DFT results

crystal & space group & system & theory & remark & highest-frequency Γ mode without LO–TO splitting [cm⁻¹] \\
\hline
Cd$_{2}$SeTe & R3m & lattice fixed to that of Hg$_{2}$SeTe & SevenNet-l3i5 (machine-learned potential) & without LO-TO splitting & 158 \\
InAl6Sb7 & R3m & - & PET-OMat-S (machine-learned potential) & without LO-TO splitting & 315 \\